compound & case & functional & remark & result \\
\hline
amorphous InGaZnO4 of low density (5.24 g/cm³) & O atom (neighbours Ga at 1.81 Å (which has 4 O), Zn at 1.89 Å (3 O), In at 2.08 Å (5 O)), defect-free, quenched sample 4, 1 eV broadening, energy scale calibrated to ZnO's measured peak & r²SCAN with a full core hole & such values missed their lab check; a learned potential made the glass & onset of the O K-edge absorption (where the cross-section reaches 0.25 Mb) 532.58 eV; centroid of the O K-edge absorption (over 528 to 548 eV) 538.25 eV; peak energy of the O K-edge absorption (1st of 2 peaks) 533.9 eV; peak energy of the O K-edge absorption (2nd of 2 peaks) 537.2 eV \\
amorphous indium gallium zinc oxide with an atomic ratio of In:Ga:Zn = 3:1:2 & O atom (neighbours Zn at 1.99 Å (which has 4 O), In at 2.14 Å (5 O), In at 2.30 Å (5 O), In at 2.39 Å (4 O); 2.97 Å from the defect) at an O vacancy (charge 0; the missing O was bonded to 3 In and 1 Zn; nearest metals Zn at 1.5 Å, In at 2.0 Å, In at 2.4 Å, In at 2.7 Å and In at 3.4 Å), spectral broadening 1 eV, measured ZnO peak used as the energy calibration standard & LAK with a full core hole on r²SCAN geometries & such values missed their lab check; a learned potential made the glass; includes a lasting rearrangement of the glass & onset of the O K-edge absorption (where the cross-section reaches 0.25 Mb) 530.88 eV; centroid of the O K-edge absorption (over 528 to 548 eV) 538.12 eV; peak energy of the O K-edge absorption (the only peak) 536.7 eV \\
amorphous indium gallium zinc oxide with an atomic ratio of In:Ga:Zn = 2:1:1 & O atom (neighbours Zn at 1.94 Å (which has 4 O), In at 2.07 Å (5 O), In at 2.19 Å (6 O), Ga at 2.32 Å (5 O)), quenched, defect-free, sample ID 1, 1 eV broadening applied, energy calibrant: measured ZnO peak & LAK with a full core hole on r²SCAN geometries & such values missed their lab check; a learned potential made the glass & onset of the O K-edge absorption (where the cross-section reaches 0.25 Mb) 531.67 eV; centroid of the O K-edge absorption (over 528 to 548 eV) 538.41 eV; peak energy of the O K-edge absorption (1st of 3 peaks) 533.9 eV; peak energy of the O K-edge absorption (2nd of 3 peaks) 537.8 eV; peak energy of the O K-edge absorption (3rd of 3 peaks) 540.5 eV \\
amorphous oxide of In and Ga in the atomic ratio 3:1 & O atom (neighbours Ga at 1.91 Å (which has 4 O), In at 2.18 Å (5 O), In at 2.29 Å (6 O), In at 2.36 Å (6 O); 3.76 Å from the defect) at an O vacancy (charge +2; the missing O was bonded to 2 In and 2 Ga; nearest metals In at 2.2 Å, Ga at 2.4 Å, In at 2.5 Å, Ga at 2.6 Å and Ga at 3.4 Å), spectral broadening 1 eV, measured ZnO peak used as the energy calibration standard & r²SCAN with a full core hole & such values missed their lab check; a learned potential made the glass; includes a lasting rearrangement of the glass & onset of the O K-edge absorption (where the cross-section reaches 0.25 Mb) 532.10 eV; centroid of the O K-edge absorption (over 528 to 548 eV) 538.12 eV; peak energy of the O K-edge absorption (1st of 3 peaks) 534.1 eV; peak energy of the O K-edge absorption (2nd of 3 peaks) 536.9 eV; peak energy of the O K-edge absorption (3rd of 3 peaks) 540.6 eV \\